DFT results

Within harmonic transition-state theory on RPBE//rev-vdW-DF2, the surface dissociation step SiHCH₂CHCH₂* + * → SiCH₂CHCH₂* + H* on Ni/Si-terminated NiSi(111) (remark: a pose that displaces a surface atom is lower; the saddle is mainly another motion than the bond's breaking) is found to have a log10 of the backward rate constant in s⁻¹ (300 °C, per site at unit coverages) of 4.0.
Within r2SCAN-D4//PBE0-D3(BJ), the gas-phase reaction Ga(nPr)Cl2 → GaHCl2 + propene (remark: the same calculation in ωB97M-V missed its lab check) is found to have an activation enthalpy at 298 K (one step) of 163.3 kJ/mol.
Within HSE06//r2SCAN+rVV10, the removal of one surface atom as SiF2(g) on HF/Si(100) at a coverage of 1.7 HF per nm², starting from the clean p(2×2) buckled-dimer surface (cell area 1.18 nm²) (remark: not checked against measurements; an upper bound) is found to have a removal energy (at the easiest site found, with any ligands taken from the surface) of 5.30 eV.
the surface dissociation step Al(CH₂CHCH₂)Cl₂* + * → Al(CH₂CHCH₂)Cl* + Cl* on Al/Ir-terminated IrAl(110) was studied in harmonic transition-state theory on rev-vdW-DF2 (remark: this method missed its lab check on barriers), where its log10 of the forward rate constant in s⁻¹ (200 °C) equals 10.3, its log10 of the forward rate constant in s⁻¹ (300 °C) equals 10.8, its log10 of the forward rate constant in s⁻¹ (400 °C) equals 11.1, its log10 of the backward rate constant in s⁻¹ (300 °C, per site at unit coverages) equals 10.8 and its log10 of the reaction probability per collision from the gas (300 °C) equals 0.0.
A surface O atom (bonded to Ir, and to Si of the adsorbate; 0.8 Å above the adsorbate-free surface's top heavy atom) beside reacted SiH2 (split into SiH (on Ir and O) and H (on Ir)) on p(2×2)-O/Ir(111) (0.25 ML, fcc hollow) (at a coverage of 0.98/nm²) was studied in PBEsol ΔSCF on r2SCAN+rVV10 geometries (remark: its lab check passed, but had no case like this; other products may be lower), where its core-level O 1s binding energy (from the Fermi level, calibrated to one measured line) equals 529.26 eV.
Within transition-state theory on rev-vdW-DF2//r2SCAN+rVV10, HfCl4 adsorbed on a full inhibitor layer of tris(dimethylamino)(methyl)silane (bound by SiMe(NMe2)3 + H* → SiC5H15N2* + C2H7N; 1.4 per nm²) on amorphous SiO₂ with 4.1 OH per 100 Å² of surface (1.45 nm² supercell, gas pressure 10 Pa) (remark: not checked against measurements; one patch of a glass that a learned potential made; the slab has a lower form; with estimated vibrations) is found to have a log10 of the equilibrium fractional coverage by the intact molecule, ignoring reactions (250 °C) of -7.6.
Within r²SCAN, an H atom (neighbours Ga at 1.52 Å (which has 3 O); nearest O at 2.41 and 2.46 Å) at interstitial H (charge -1; as H on metal; nearest metals Ga at 1.5 Å, Ga at 2.3 Å, Ga at 3.0 Å, Ga at 3.4 Å and Ga at 3.5 Å) in amorphous Ga2O3 (remark: such values missed their lab check, which had only other elements; a learned potential made the glass; usually not the lowest form at this charge; includes a lasting rearrangement of the glass) is found to have a quadrupole coupling C_Q of ²H of 0.095 MHz and a field-gradient asymmetry η of 0.04.
The reaction Ru(EtCp)(dmpd) → Ru(EtCp)* + dmpd* (Ru(EtCp)(dmpd) = (2,4-dimethylpentadienyl)(ethylcyclopentadienyl)ruthenium) at a full inhibitor layer of 3-hexyne (bound by hexyne → C6H9* + ½ H2; 2.8 per nm²) on pristine (100) surface of TiN (supercell area of 1.78 nm²) was studied in rev-vdW-DF2//r2SCAN+rVV10 (remark: not checked against measurements; from a constrained structure, not a true saddle), where its transition-state energy (relative to the separated reactants) equals 4.75 eV, its activation barrier (from the adsorbed state) equals 5.50 eV and its shift of the transition-state energy by the inhibitor (inhibited less uninhibited surface, each at its best site) equals 4.38 eV.